DFT results

(110) orthorhombic Au8Ag3Ga2 surface (#65), 13.9 Å film; DFT-r2SCAN; surface energy 0.77 J/m²
Sr2Pd2Ga (Immm), (100) surface, 4.3 Å film; DFT (LDA); surface energy 0.96 J/m²
Sn2HgBi2 (P-1), (001) surface, 11.5 Å film; HSE12 (remark: doubtful: it includes the strain energy of another functional's geometry); surface energy 0.39 J/m²
(001) orthorhombic Rb2CdO2 surface (#60), 6.3 Å film; PBEsol+D3 (remark: doubtful: it includes the strain energy of another functional's geometry); surface energy 0.49 J/m²
(010) monoclinic Ba2CaNbO6 surface (#12), 11.9 Å film; DFT-r2SCAN; surface energy 1.03 J/m²
(100) orthorhombic yttrium nickelate perovskite surface, 11.0 Å film; DFT-PBEsol (remark: doubtful); surface energy 1.33 J/m²
(11-20) rhombohedral LaAu4AgGa2 surface (#166), 4.4 Å film; HSEsol (remark: doubtful: it includes the strain energy of another functional's geometry); surface energy 0.95 J/m²
(001) orthorhombic CaMgS2 surface (#63), 10.9 Å film; DFT-PBEsol; surface energy 0.35 J/m²
Al2BP3 (Imm2), (100) surface, 5.4 Å film; DFT-r2SCAN; surface energy 1.08 J/m²
(001) orthorhombic ScGaAl surface (#62), 7.9 Å film; PET-MAD-S 1.6 (machine-learned potential); surface energy 1.38 J/m²
(110) tetragonal ZrPd4Zn5 surface (#123), 4.3 Å film; DFT-PBEsol; surface energy 1.46 J/m²
(110) cubic ScZrRh2 surface (#225), 4.6 Å film; PET-OMat-S (machine-learned potential); surface energy 1.35 J/m²
(10-10) hexagonal Ti6BP2 surface (#189), 22.6 Å film; DFT-r2SCAN; surface energy 2.40 J/m²
(001) orthorhombic samarium oxyfluoride surface (#62), 3.4 Å film; DFT-PBEsol; surface energy 0.48 J/m²
TiW3 (R-3m), (0001) surface, 4.6 Å film; PET-MAD-S 1.6 (machine-learned potential); surface energy 3.67 J/m²
(11-20) rhombohedral CoNi2Cu5 surface (#160), 5.0 Å film; EAM (force field); surface energy 1.86 J/m²